Task: estimate the PET-OMat-S (machine-learned potential) result for trigonal NbSiC2 (P3m1).
Answer: atomic volume 12.5 Å3/atom